Computed values

15R-ZnS (space group R3m) by PBEsol -> average electron effective mass 0.17 m₀ [experiment: ZnS (phase not stated): electron mass 0.28 m_e (300 K)]
InGaAlP$_3$ (space group P3m1) by PBEsol -> hole effective mass (harmonic mean over directions) 0.236 m₀, VRH shear modulus G 41.92 GPa, Hill Young's modulus E$_H$ 106.7 GPa, second-order elastic constant C$_{11}$ 139.8 GPa, second-order elastic constant C$_{12}$ 49.00 GPa